RPBE gives S diffusion along the Σ9 (114)[1-10] symmetric tilt grain boundary in fcc Ir (remark: the same calculation in r2SCAN missed its lab check) a segregation energy from its most stable site in bulk Ir (negative if bound) of -1.49 eV.